PBEsol gives tetragonal ZrAu4Zn3 (space group P4/mmm, tetragonal) an elastic stiffness constant C33 of 155.8 GPa, an elastic stiffness constant C44 of 50.69 GPa, a ν_H of 0.412, a polycrystalline longitudinal sound velocity of 3.590 km s⁻¹, a speed of sound (shear waves, polycrystal) of 1.387 km s⁻¹ and a Debye temperature (elastic) of 184.1 K.

PBEsol predicts that Ti3Ni2Ga (space group P4/mmm) has an elastic stiffness constant C33 of 207.9 GPa, an elastic stiffness constant C44 of 62.56 GPa, a Drude plasma energy ħω_p averaged over directions of 4.031 eV, a free-carrier plasma energy in the ab plane of 4.273 eV, a ħω_p,c of 3.497 eV and a direction-averaged ρλ of 9.388 10⁻¹⁶ Ω m².

PBEsol gives tetragonal MgYZn2In (space group I-4m2, tetragonal) an elastic stiffness constant C33 of 111.2 GPa, an elastic stiffness constant C44 of 39.40 GPa, a ν_H of 0.292, a polycrystalline longitudinal sound velocity of 4.404 km s⁻¹, a speed of sound (shear waves, polycrystal) of 2.389 km s⁻¹ and a Debye temperature (elastic) of 290.8 K.

PBEsol gives rhombohedral GeSi7 (space group R3, rhombohedral) an elastic stiffness constant C33 of 167.2 GPa, an elastic stiffness constant C44 of 59.26 GPa, a ν_H of 0.222, a Vickers hardness H_V from an empirical formula of 8.974 GPa, a polycrystalline longitudinal sound velocity of 7.375 km s⁻¹ and a speed of sound (shear waves, polycrystal) of 4.410 km s⁻¹.

PBEsol predicts that trigonal La2AuCuGe2 (space group P3m1, trigonal) has an elastic stiffness constant C33 of 84.47 GPa, an elastic stiffness constant C44 of 48.95 GPa, a ν_H of 0.284, a polycrystalline longitudinal sound velocity of 4.072 km s⁻¹, a speed of sound (shear waves, polycrystal) of 2.235 km s⁻¹ and a Debye temperature (elastic) of 264.2 K.

PBEsol gives hexagonal Ti2RhPtIn2 (space group P-6m2, hexagonal) an elastic stiffness constant C33 of 282.9 GPa, an elastic stiffness constant C44 of 21.77 GPa, a ν_H of 0.377, a polycrystalline longitudinal sound velocity of 4.566 km s⁻¹, a speed of sound (shear waves, polycrystal) of 2.028 km s⁻¹ and a Debye temperature (elastic) of 267.2 K.

PBEsol predicts that tetragonal Nb2RuNiSn2 (space group I-42d, tetragonal) has an elastic stiffness constant C33 of 267.9 GPa, an elastic stiffness constant C44 of 68.54 GPa, a ν_H of 0.311, a polycrystalline longitudinal sound velocity of 5.461 km s⁻¹, a speed of sound (shear waves, polycrystal) of 2.860 km s⁻¹ and a Debye temperature (elastic) of 361.0 K.

PBEsol predicts that tetragonal CaPdGa2Ge (space group I4mm, tetragonal) has an elastic stiffness constant C33 of 139.9 GPa, an elastic stiffness constant C44 of 30.07 GPa, a Drude plasma energy ħω_p averaged over directions of 5.358 eV, a free-carrier plasma energy in the ab plane of 5.579 eV, a ħω_p,c of 4.887 eV and a direction-averaged ρλ of 13.67 10⁻¹⁶ Ω m².

PBEsol gives hexagonal TaHf2AlB8 (space group P6/mmm, hexagonal) an elastic stiffness constant C33 of 426.8 GPa, an elastic stiffness constant C44 of 114.2 GPa, a ν_H of 0.214, a polycrystalline longitudinal sound velocity of 7.005 km s⁻¹, a speed of sound (shear waves, polycrystal) of 4.225 km s⁻¹ and a Debye temperature (elastic) of 662.3 K.

HSE06 predicts that tetragonal IrPdNi2Si2 (space group P4mm, tetragonal) has an elastic stiffness constant C33 of 399.3 GPa, an elastic stiffness constant C44 of 97.65 GPa, a ν_H of 0.351, a polycrystalline longitudinal sound velocity of 5.673 km s⁻¹, a speed of sound (shear waves, polycrystal) of 2.716 km s⁻¹ and a Debye temperature (elastic) of 394.8 K.

PBEsol gives LaIr2B2N (space group I4/mmm) an elastic stiffness constant C33 of 360.4 GPa, an elastic stiffness constant C44 of 90.96 GPa, a Drude plasma energy ħω_p averaged over directions of 3.787 eV, a free-carrier plasma energy in the ab plane of 3.724 eV, a ħω_p,c of 3.910 eV and a direction-averaged ρλ of 21.52 10⁻¹⁶ Ω m².

PBEsol predicts that tetragonal MnNiAl (space group P4/nmm, tetragonal) has an elastic stiffness constant C33 of 250.5 GPa, an elastic stiffness constant C44 of 154.8 GPa, a ν_H of 0.283, a polycrystalline longitudinal sound velocity of 7.028 km s⁻¹, a speed of sound (shear waves, polycrystal) of 3.865 km s⁻¹ and a Debye temperature (elastic) of 572.3 K.

PBEsol predicts that trigonal Mg2Y3In (space group P-3m1, trigonal) has an elastic stiffness constant C33 of 120.0 GPa, an elastic stiffness constant C44 of 25.71 GPa, a ν_H of 0.261, a polycrystalline longitudinal sound velocity of 4.456 km s⁻¹, a speed of sound (shear waves, polycrystal) of 2.534 km s⁻¹ and a Debye temperature (elastic) of 283.0 K.

PBEsol predicts that tetragonal FePtP (space group P4/nmm, tetragonal) has an elastic stiffness constant C33 of 400.4 GPa, an elastic stiffness constant C44 of 20.96 GPa, a ν_H of 0.392, a polycrystalline longitudinal sound velocity of 4.846 km s⁻¹, a speed of sound (shear waves, polycrystal) of 2.041 km s⁻¹ and a Debye temperature (elastic) of 296.3 K.

PBEsol+D3 gives rhombohedral ZnInAsSe (space group R3m, rhombohedral) an elastic stiffness constant C33 of 111.3 GPa, an elastic stiffness constant C44 of 22.72 GPa, a ν_H of 0.326, a polycrystalline longitudinal sound velocity of 4.233 km s⁻¹, a speed of sound (shear waves, polycrystal) of 2.151 km s⁻¹ and a Debye temperature (elastic) of 244.5 K.

PBEsol gives trigonal La3SeS2 (space group P-3m1, trigonal) an elastic stiffness constant C33 of 113.0 GPa, an elastic stiffness constant C44 of 69.52 GPa, a Drude plasma energy ħω_p averaged over directions of 4.835 eV, a free-carrier plasma energy in the ab plane of 4.804 eV, a ħω_p,c of 4.896 eV and a direction-averaged ρλ of 13.76 10⁻¹⁶ Ω m².